Calculated properties

Task: estimate the r2SCAN+U+rVV10 result for monoclinic barium iron chloride (BaFe2Cl8) [C2/c].
Answer: net moment 0.00 μB/atom

Task: estimate the r²SCAN result for Gd2Au [Pnma].
Answer: net moment 0.00 μB/atom

Q: What does r²SCAN give for tetragonal Zr-Ti-In compound Zr6TiIn [P4/mmm]?
A: The net moment is 0.00 μB/atom.

Q: What does r2SCAN+rVV10 give for cubic francium potassium americium chloride (Fr2KAmCl6) [Fm-3m]?
A: The net moment is 0.60 μB/atom.

Q: What does r²SCAN give for Sc4Mo3 [Cmme]?
A: The net moment is 0.00 μB/atom.

Task: estimate the r²SCAN result for Na2PbNpS4 [P2/m].
Answer: net moment 0.00 μB/atom

Task: estimate the r2SCAN+U result for orthorhombic BNi3O5 [Pbam].
Answer: net moment 0.33 μB/atom

Q: What does r²SCAN give for monoclinic Ni-Pd-Zn compound NiPd3Zn [C2/m]?
A: The net moment is 0.24 μB/atom.

Task: estimate the r²SCAN result for rhombohedral europium hafnium arsenide (EuHfAs2) [R-3m].
Answer: net moment 0.00 μB/atom

Q: What does r2SCAN+rVV10 give for Ag3ReBr2Cl6 [C2/m]?
A: The net moment is 0.17 μB/atom.

Task: estimate the r2SCAN+rVV10 result for monoclinic F7O3Os2 [P21/c].
Answer: net moment 0.12 μB/atom

Q: What does r2SCAN+rVV10 give for Rb2Sc2USe6 [C2/m]?
A: The net moment is 0.00 μB/atom.